First-principles data

Sm16Zn7GaSb32 in I-42m was studied in r2SCAN+rVV10, where its density equals 7.57 g/cm³, its energy above competing phases equals 5 meV/atom and its states at Fermi level equals 0.30 per eV per atom. Sc2MgGe2 in P4/mbm was studied in r2SCAN meta-GGA, where its density equals 4.47 g/cm³, its energy above competing phases equals -15 meV/atom, its cohesive energy equals 4.27 eV/atom and its states at Fermi level equals 0.28 per eV per atom. Ca3Hg2Se5 in I-4m2 was studied in r2SCAN+rVV10, where its density equals 4.70 g/cm³, its energy above competing phases equals 237 meV/atom and its cohesive energy equals 3.42 eV/atom. Within r2SCAN+rVV10, CdAl2Se4 in Fd-3m is found to have a density of 5.05 g/cm³, an energy above competing phases of 40 meV/atom and a cohesive energy of 3.72 eV/atom. As measured, it has a density of 5.13 g/cm³ (spinel, high-pressure phase, made at 4.5 GPa and 400 C, X-ray density). WTc2P12 in C2/c was studied in r2SCAN meta-GGA, where its density equals 5.39 g/cm³, its energy above competing phases equals 48 meV/atom and its cohesive energy equals 4.46 eV/atom. MoSb2O6 in Fmm2 was studied in r2SCAN+rVV10, where its density equals 5.75 g/cm³, its energy above competing phases equals 10 meV/atom and its cohesive energy equals 4.95 eV/atom. Sc3ZnO in Cmcm was studied in r2SCAN meta-GGA, where its density equals 4.32 g/cm³, its energy above competing phases equals 31 meV/atom, its cohesive energy equals 4.77 eV/atom and its states at Fermi level equals 0.44 per eV per atom. Within r2SCAN meta-GGA, MnFePd5Cd in P4/mmm is found to have a density of 10.35 g/cm³, an energy above competing phases of 48 meV/atom, a cohesive energy of 3.98 eV/atom and a states at Fermi level of 0.28 per eV per atom.